First-principles data

compound; case; method; remark; log10 of the uptake rate on Mo(110) over that on SiO2 (250 °C); log10 of the uptake rate on Mo(110) over that on SiO2 (400 °C)
bare molybdenum(110) versus amorphous SiO2, OH coverage 4.1 nm⁻²; "initial uptake of MoCl5 after the inhibitor trichloro(propyl)silane (100 Pa; a layer with a one-molecule gap in each cell wherever it stays), partial pressure of the precursor: 10 Pa"; transition-state theory on r²SCAN+rVV10 (no better than guessing on published processes); "this method missed its lab check on sticking probabilities; first steps on ideal surfaces, not a film's selectivity; one patch of a glass that a learned potential made; the slab has a lower form; this approach missed its lab check on selectivity; uptake on Mo(110) may be too high; uptake on SiO2 may be too low"; 1.0; 1.8